[DFT-LDA] Cs2SeCl4Br2 (space group I4/mmm, No. 139) (remark: doubtful: it includes the strain energy of another functional's geometry): formation enthalpy = -1.3 eV per atom
[r2SCAN meta-GGA] ZrCo2P2 (space group P-3m1, No. 164): formation enthalpy = -0.9 eV per atom
[DFT-LDA] ScPtPdIn (space group F-43m, No. 216): formation enthalpy = -0.9 eV per atom
[rSCAN] Hf2NbGe (space group P4/mmm, No. 123): formation enthalpy = -0.4 eV per atom
[RPA@r2SCAN] CaAgAsO4 (space group I-4) (remark: doubtful: it includes the strain energy of another functional's geometry): formation enthalpy = -1.8 eV per atom
[DFT-LDA] CoNi2Al3 (space group P-3m1, No. 164): formation enthalpy = -0.7 eV per atom
[r2SCAN meta-GGA] In5Ga3P8 (space group R3m): formation enthalpy = -0.4 eV per atom
[HSE06 hybrid DFT] Ga2AlPN2 (space group P3m1, No. 156) (remark: doubtful: it includes the strain energy of another functional's geometry): formation enthalpy = -0.4 eV per atom
[WC] B2SiGe3P2 (space group C2, No. 5): formation enthalpy = 0.0 eV per atom
[DFT-LDA] Mg3Te2S (space group Cm, No. 8) (remark: doubtful: it includes the strain energy of another functional's geometry): formation enthalpy = -0.9 eV per atom
[r2SCAN meta-GGA] TaNi2 (space group P6/mmm, No. 191): formation enthalpy = -0.1 eV per atom
[SevenNet-0 (machine-learned potential)] Zr4MgSiC2 (space group P-6m2, No. 187): formation enthalpy = -0.7 eV per atom
[DFT (PBEsol)] Ti2TaBi (space group P4/mmm): formation enthalpy = -0.1 eV per atom
[PET-OMat-S+D3(BJ) (machine-learned potential)] K2AgSb (space group Cmcm): formation enthalpy = -0.4 eV per atom
[TM] MgYAuCu (space group F-43m): formation enthalpy = -0.4 eV per atom
[AM05] TiCoCu (space group Cmcm) (remark: doubtful: it includes the strain energy of another functional's geometry): formation enthalpy = -0.3 eV per atom
[PET-OMat-S (machine-learned potential)] Sn3As4 (space group P-43m): formation enthalpy = 0.0 eV per atom
[WC] Cd3Zn2STe4 (space group Imm2, No. 44) (remark: doubtful: it includes the strain energy of another functional's geometry): formation enthalpy = -0.4 eV per atom
[r2SCAN meta-GGA] Sn2Ge9Si (space group P3m1): formation enthalpy = 0.1 eV per atom
[vdW-DF3-opt1] Pb3Sn2S2Se3 (space group R3m): formation enthalpy = -0.6 eV per atom
[DFT-LDA] TaNb2MoP4 (space group Pmm2, No. 25): formation enthalpy = -1.0 eV per atom
[DFT-LDA] HfIrPdIn (space group F-43m, No. 216): formation enthalpy = -0.7 eV per atom
[HSE06 hybrid DFT] BeCdSn2Bi4 (space group I-4, No. 82): formation enthalpy = 0.1 eV per atom
[HSE06 hybrid DFT] Mg2AsP3 (space group C2): formation enthalpy = -0.4 eV per atom